DFT results

Q: What does mBEEF give for an O(F) center in alpha-cristobalite beryllium fluoride (P4_12_12) (1 in every 16 substituted)?
A: The net spin magnetic moment per cell is 1 μ_B and the largest on-site spin moment is 0.772 μ_B.

Q: What does GGA-PBEsol give for a Hf(Sc) center (site 2 of 2) in Sc2TiVO6 (R3) (25% Hf substitution) (remark: not the ground state)?
A: The net spin magnetic moment per cell is 5 μ_B and the largest on-site spin moment is 1.863 μ_B.

Q: What does LDA give for a P(Se) center (site 2 of 3) in ordered In2S1.5Se1.5 (Cm) (1 in every 9 substituted)?
A: The net spin magnetic moment per cell is 0.966 μ_B and the largest on-site spin moment is 0.610 μ_B.

Q: What does GGA-PBEsol give for a P(O) center (next to 2 Mg) in MgAc2O4 (I4/mmm) (1 in every 20 substituted)?
A: The net spin magnetic moment per cell is 1 μ_B and the largest on-site spin moment is 0.357 μ_B.